When the reaction CNH2* → NH2* + C* on Mo/Si-terminated tetragonal MoSi2(110) is calculated with harmonic transition-state theory on optB88-vdW//rev-vdW-DF2 (remark: the same calculation in rev-vdW-DF2 missed its lab check on barriers), the log10 of the forward rate constant in s⁻¹ (200 °C) is 1.7, the log10 of the forward rate constant in s⁻¹ (300 °C) is 3.8, the log10 of the forward rate constant in s⁻¹ (400 °C) is 5.3 and the log10 of the backward rate constant in s⁻¹ (300 °C, per site at unit coverages) is 0.4.
When the reaction CH3N(CH2)CH3* → CH3N(CH2)CH2* + H* on Al-terminated Ni2Al3(10-11) is calculated with harmonic transition-state theory on r²SCAN+rVV10//rev-vdW-DF2 (remark: the same calculation in rev-vdW-DF2 missed its lab check on barriers), the log10 of the forward rate constant in s⁻¹ (200 °C) is -0.8, the log10 of the forward rate constant in s⁻¹ (300 °C) is 1.6, the log10 of the forward rate constant in s⁻¹ (400 °C) is 3.2 and the log10 of the backward rate constant in s⁻¹ (300 °C, per site at unit coverages) is -3.4.
We ran harmonic transition-state theory on RPBE//rev-vdW-DF2 on the reaction Si2H6* → SiH3SiH2* + H* on Si-terminated MnP-type RhSi(011) (axes b < a < c) precovered with 4.4 CH2CHCH2 per nm² (1.58 nm² cell) (remark: an adsorbed state may be short-lived; the barrier may be too high, as the path starts above the reactants' lowest state; the layer rearranges into a higher form than its reference, and a lower one may exist; the saddle is mainly another motion than the bond's breaking; the reactant is unbound in this method, so this means little) and found that its log10 of the forward rate constant in s⁻¹ (200 °C) is -12.9, its log10 of the forward rate constant in s⁻¹ (300 °C) is -8.9 and its log10 of the forward rate constant in s⁻¹ (400 °C) is -6.0.
When the surface reaction MoCl4(ads) + H(ads) → MoCl3(ads) + HCl(ads) on Mo(321) bearing 10.8 preadsorbed H per nm² (surface cell area 1.11 nm²) is calculated with harmonic transition-state theory on RPBE//rev-vdW-DF2 (remark: an adsorbed state may be short-lived; it may split as it lands; the layer rearranges into a higher form than its reference, and a lower one may exist; only an estimate, as no saddle converged; may be too fast, as any rise to the separated fragments isn't counted), the log10 of the forward rate constant in s⁻¹ (200 °C, per site at unit coverages) is -4.6, the log10 of the forward rate constant in s⁻¹ (300 °C, per site at unit coverages) is -1.2 and the log10 of the forward rate constant in s⁻¹ (400 °C, per site at unit coverages) is 1.2.
We ran harmonic transition-state theory on RPBE//rev-vdW-DF2 on the reaction AlCl* → Al* + Cl* on Al/Rh-terminated RhAl(110) precovered with 4.9 AlCl per nm² (1.01 nm² cell) (remark: the barrier may be too high, as the path starts above the reactants' lowest state) and found that its log10 of the forward rate constant in s⁻¹ (200 °C) is -7.4, its log10 of the forward rate constant in s⁻¹ (300 °C) is -4.0 and its log10 of the forward rate constant in s⁻¹ (400 °C) is -1.6.
When COOH(ads) → CO(ads) + OH(ads) on mixed-terminated (Al/Ru) RuAl(110) is calculated with harmonic transition-state theory on r²SCAN+rVV10//rev-vdW-DF2 (remark: the same calculation in rev-vdW-DF2 missed its lab check on barriers; the saddle is mainly another motion than the bond's breaking; the slab's lower magnetic state isn't used), the log10 of the forward rate constant in s⁻¹ (200 °C) is 8.4, the log10 of the forward rate constant in s⁻¹ (300 °C) is 9.1, the log10 of the forward rate constant in s⁻¹ (400 °C) is 9.6 and the log10 of the backward rate constant in s⁻¹ (300 °C, per site at unit coverages) is -3.9.
When COOH(ads) → CO2(ads) + H(ads) on Al/Cu-terminated θ-CuAl2(101) is calculated with harmonic transition-state theory on RPBE//rev-vdW-DF2, the log10 of the forward rate constant in s⁻¹ (200 °C) is 4.7, the log10 of the forward rate constant in s⁻¹ (300 °C) is 6.1, the log10 of the forward rate constant in s⁻¹ (400 °C) is 7.2 and the log10 of the backward rate constant in s⁻¹ (300 °C, per site at unit coverages) is 4.6.
We ran harmonic transition-state theory on rev-vdW-DF2 on the reaction CH2CH(CH2)NH2* → CH2CH(CH2)NH* + H* on Al-terminated NiAl(100) (remark: this method missed its lab check on barriers) and found that its log10 of the forward rate constant in s⁻¹ (200 °C) is 2.1, its log10 of the forward rate constant in s⁻¹ (300 °C) is 4.0, its log10 of the forward rate constant in s⁻¹ (400 °C) is 5.4 and its log10 of the backward rate constant in s⁻¹ (300 °C, per site at unit coverages) is -4.8.
We ran harmonic transition-state theory on rev-vdW-DF2 on Rh(cyclohexa-1,3-diene)_ads → Rh(cyclo[CH2CHCHCHCHCH])_ads + H_ads on the (100) facet of rhodium (chd: 1,3-cyclohexadiene) (remark: this method missed its lab check on barriers) and found that its log10 of the forward rate constant in s⁻¹ (200 °C) is 5.9, its log10 of the forward rate constant in s⁻¹ (300 °C) is 7.1 and its log10 of the forward rate constant in s⁻¹ (400 °C) is 8.0.
We ran harmonic transition-state theory on r²SCAN+rVV10//rev-vdW-DF2 on the elementary step (CH3)2NNH2* → CH3N(CH2)NH2* + H* on Cl-covered Ru(0001) with 5.9 preadsorbed Cl atoms per nm² (surface cell area 1.02 nm²) (remark: the same calculation in rev-vdW-DF2 missed its lab check on clean surfaces' barriers; may be too fast, as any rise to the separated fragments isn't counted) and found that its log10 of the forward rate constant in s⁻¹ (200 °C) is 8.4, its log10 of the forward rate constant in s⁻¹ (300 °C) is 9.0 and its log10 of the forward rate constant in s⁻¹ (400 °C) is 9.4.
We ran harmonic transition-state theory on RPBE//rev-vdW-DF2 on the reaction TiCpCl3* + H* → TiCpCl2* + HCl* on Si/Ti-terminated Ti5Si3(0001) (remark: the program warned about an electronic state; the path's real top is probably higher; only an estimate, as no saddle converged) and found that its log10 of the forward rate constant in s⁻¹ (200 °C, per site at unit coverages) is -6.1, its log10 of the forward rate constant in s⁻¹ (300 °C, per site at unit coverages) is -2.6 and its log10 of the forward rate constant in s⁻¹ (400 °C, per site at unit coverages) is -0.1.
When the step in which adsorbed Ni(CH2CHCH2) and adsorbed O react to give adsorbed Ni(CH2CHCH) and adsorbed OH on Ni(111) is calculated with harmonic transition-state theory on optB88-vdW//rev-vdW-DF2 (remark: the same calculation in rev-vdW-DF2 missed its lab check on barriers), the log10 of the forward rate constant in s⁻¹ (200 °C, per site at unit coverages) is -1.3, the log10 of the forward rate constant in s⁻¹ (300 °C, per site at unit coverages) is 1.0, the log10 of the forward rate constant in s⁻¹ (400 °C, per site at unit coverages) is 2.6 and the log10 of the backward rate constant in s⁻¹ (300 °C, per site at unit coverages) is 4.0.
We ran harmonic transition-state theory on optB88-vdW//rev-vdW-DF2 on the reaction (Cp)* → cyclo[CCHCHCHCH]* + H* on Ir(100) (remark: the same calculation in rev-vdW-DF2 missed its lab check on barriers) and found that its log10 of the forward rate constant in s⁻¹ (200 °C) is 0.7, its log10 of the forward rate constant in s⁻¹ (300 °C) is 2.9, its log10 of the forward rate constant in s⁻¹ (400 °C) is 4.5 and its log10 of the backward rate constant in s⁻¹ (300 °C, per site at unit coverages) is 7.0.
When the reaction SiH3N(CH3)2* → N(CH3)2* + SiH3* on Si-terminated C54-TiSi2(111) precovered with 3.9 (Cp) per nm² (surface cell area 1.82 nm²) is calculated with harmonic transition-state theory on rev-vdW-DF2 (remark: this method missed its lab check on clean surfaces' barriers; it may split as it lands; the layer has a lower arrangement that the search missed; the surface itself rearranges; the layer rearranges into a higher form than its reference, and a lower one may exist; getting through the layer probably has a higher barrier; may be too fast, as any rise to the separated fragments isn't counted), the log10 of the forward rate constant in s⁻¹ (200 °C) is -1.3, the log10 of the forward rate constant in s⁻¹ (300 °C) is 0.6 and the log10 of the forward rate constant in s⁻¹ (400 °C) is 1.9.
When Me-amd* + CH3CH2OH* → HMe-amd* + CH3CH2O* on the Co(0001) surface (HMe-amd: N,N'-dimethylacetamidine, Me-amd: N,N'-dimethylacetamidinate) is calculated with harmonic transition-state theory on r²SCAN+rVV10//rev-vdW-DF2 (remark: the same calculation in rev-vdW-DF2 missed its lab check on barriers), the log10 of the forward rate constant in s⁻¹ (200 °C, per site at unit coverages) is 11.0, the log10 of the forward rate constant in s⁻¹ (300 °C, per site at unit coverages) is 11.1, the log10 of the forward rate constant in s⁻¹ (400 °C, per site at unit coverages) is 11.1 and the log10 of the backward rate constant in s⁻¹ (300 °C, per site at unit coverages) is 7.9.
We ran harmonic transition-state theory on optB88-vdW//rev-vdW-DF2 on Co(CO)2(NO)(ads) → Co(CO)2(ads) + NO(ads) on mixed-terminated (Co/Si) CoSi2(110) (remark: the same calculation in rev-vdW-DF2 missed its lab check on barriers) and found that its log10 of the forward rate constant in s⁻¹ (200 °C) is 6.9, its log10 of the forward rate constant in s⁻¹ (300 °C) is 8.2 and its log10 of the forward rate constant in s⁻¹ (400 °C) is 9.0.